Simulation summary

## delafossite CuCoO2 [R-3m], element: Cu
r2SCAN, harmonic results
1D u_rms(Cu) at 298 K (r2SCAN): 0.086 Å